- quartz (SiO2) in P3221, no. 154, arsenic-tin pair (As_Si–Sn_Si), charge 0, spin 1/2, about C1 symmetry, nucleus: O with 1 Si at 1.63 Å and 1 As at 1.75 Å, 1.75 Å from the atom with the most spin: r2SCAN on HSE06 geometries (remark: this charge is never the stable one) quadrupole coupling eQVzz/h of ¹⁷O -7.24 MHz, net spin on the atom (in its Voronoi cell) 0.053 electrons
- aqueous-phase scission of the silicon–oxygen bond in Si(OH)2F-OSiH3 (a molecular model for SiO2) by HF, 1 M etchant, 4 more waters treated explicitly, associative channel: ωB97M-V/SMD//B3LYP-D4 (remark: this method missed its lab check) gas-phase electronic part of the Gibbs energy barrier at 25 °C -4.3 kJ/mol, continuum solvation part of the Gibbs energy barrier at 25 °C -28.1 kJ/mol, zero-point part of the Gibbs energy barrier at 25 °C 10.1 kJ/mol, thermal enthalpy part of the Gibbs energy barrier at 25 °C -4.6 kJ/mol, entropic (-TΔS) part of the Gibbs energy barrier at 25 °C 65.5 kJ/mol
- [Cd(C10H12N2O8)(H2O)]²⁻ dissolved in water, distorted pentagonal bipyramidal, singlet, ligand bound by 2 amine N and 4 carboxyl O; ligand, in any protonation state: ethylenediaminetetraacetate: ωB97M-V/SMD//B3LYP-D4 with no outer waters HOMO energy -8.868 eV, LUMO energy (may be a diffuse state) 0.885 eV, continuum solvation energy -758.9 kJ/mol, dipole moment (about the center of mass) 9.14 D
- Al1 As1 in F-43m, no. 216, uniaxial strain ⊥ (110), zero transverse strain: r2SCAN meta-GGA strain energy (at 18% tensile strain) 243.7 meV/atom, strain energy (at 21% tensile strain) 312.2 meV/atom, strain energy (at 24% tensile strain) 383.2 meV/atom, strain energy (at 27% tensile strain) 455.2 meV/atom, strain energy (at 30% tensile strain) 527.0 meV/atom, strain energy (at 33% tensile strain) 597.5 meV/atom
- alpha-Ge, boron-sulfur pair (B_Ge–S_Ge), at the measured lattice, charge 0, spin 1/2, about Cs symmetry, nucleus: Ge with 4 Ge at 2.45 Å, 6.12 Å from the atom with the most spin, mean of 2 alike: r2SCAN on HSE06 geometries (remark: the isotropic part lacks core polarization) isotropic ⁷³Ge hyperfine coupling a -12.5 MHz, axial ⁷³Ge hyperfine coupling b (A∥ = a + 2b) -1.12 MHz
- surface reaction HI(ads) → H(ads) + I(ads) on tetragonal WSi2(112) (Si-terminated, O precoverage 14.5 nm⁻²), cell cross-section 1.24 nm^2: optB88-vdW//rev-vdW-DF2 (remark: the same calculation in rev-vdW-DF2 missed its lab check on clean surfaces' barriers; the surface itself rearranges; the layer has a lower arrangement that the search missed; the barrier may be too high, as the path starts above the reactants' lowest state; the layer rearranges into a higher form than its reference, and a lower one may exist; may include a further rebuilding of the surface) activation barrier from the adsorbed reactant 2.17 eV
- fluorinated monoclinic HfO2(-111) surface (18.3 F/nm²), O atom (bonded to H and O) of intact adsorbed H2O2, surface concentration Γ = 0.76 nm⁻²: r2SCAN ΔSCF on r2SCAN+rVV10 geometries (remark: not checked against measurements; the surface is metastable, as it has a lower form; a bond of the surface opens; less sure, as electrons probably drifted into a level that the hole pulls down) core-level O 1s binding-energy shift (relative to O bonded to H and O in gaseous H2O2) 0.57 eV, final-state (screening) part of the O 1s shift (relative to O bonded to H and O in gaseous H2O2) -1.79 eV
- O interstitial near the amorphous HfO2/amorphous In2O3 interface, at a depth of 1.0 Å in amorphous In2O3 from interface 1, first shell of 1 Hf + 2 In for defect charge +2 and 2 Hf + 2 In for -2: HSE06 hybrid DFT (remark: one site in one model; shallow levels aren't counted; the defect moves or rebonds away from this site; its depth differs with its charge) stable charge with the Fermi level at the VBM of amorphous In2O3 2 e, stable charge with the Fermi level at the CBM of amorphous In2O3 -2 e
- HfSiO4 in I41/amd, B on Si's site next to Y on Hf's site, charge -1, spin 1/2, about Cs symmetry, nucleus: Hf with 8 O at 2.06 to 2.45 Å, 2.2 Å from the atom with the most spin: PBEsol on HSE06 geometries (remark: the isotropic part lacks core polarization) isotropic ¹⁷⁷Hf hyperfine coupling a -21.6 MHz, axial ¹⁷⁷Hf hyperfine coupling b (A∥ = a + 2b) 3.09 MHz
- As on In's site near the interface of HfO2 on In-terminated InAs(001), 0.9 Å into the InAs from interface 2, the lower cation-terminated (001) face of InAs against HfO2, at a site bonded to 2 As + 2 O: HSE06 hybrid DFT (remark: one site in one model) net spin moment (charge state 0) 0.00 μB, length of the As atom's shortest bond, to O (charge state 0) 1.762 Å, intrinsic atomic orbital (IAO) charge of the As atom (charge state 0) 0.61 e
- SiBrI2 adsorbed on the (110) facet of tetragonal-phase MoSi2 terminated by molybdenum and silicon: rev-vdW-DF2 (remark: some starts fell apart, so it may be short-lived) shortest bond from adsorbate Si to surface Mo 2.47 Å, shortest bond from adsorbate Si to surface Si 2.83 Å, shortest bond from adsorbate I to surface Mo 2.86 Å, Br-Si bond length within the adsorbate 2.27 Å, longest Si-I bond length within the adsorbate 2.86 Å
- reaction Ni(CH2CHCH2)(Cp)* → Ni(CH2CHCH)(Cp)* + H* on Al/Ni-terminated NiAl(110) precovered with 3.0 (Cp) per nm², cell cross-section 1.64 nm^2: harmonic transition-state theory on optB88-vdW//rev-vdW-DF2 (remark: the same calculation in rev-vdW-DF2 missed its lab check on clean surfaces' barriers; the barrier may be too high, as the path starts above the reactants' lowest state; may be too fast, as any rise to the separated fragments isn't counted) log10 of the forward rate constant in s⁻¹ (200 °C) -3.7, log10 of the forward rate constant in s⁻¹ (300 °C) -0.9, log10 of the forward rate constant in s⁻¹ (400 °C) 1.0, log10 of the reaction probability per collision from the gas (300 °C, if the layer doesn't block it) -12.3